Computed values

We ran r2SCAN+rVV10 on a substrate-free HfO$_{2}$ film with a thickness of 8 cation layers, cut parallel to the (101) plane of the polar Pca21 crystal (P along c, 1 Cl⁻ added to the P+ surface and 1 H⁺ to the P− surface per 36 Å²) (remark: not checked against measurements) and found that its mid-film polar off-centering as a proportion of bulk, measured along the bulk off-centering direction is 107 %, its magnitude of the in-plane cation–anion polar displacement at the film center is 0.210 Å and its polar cation shift u$_{⊥}$ w.r.t. anions (film center, toward the + face) is 0.226 Å.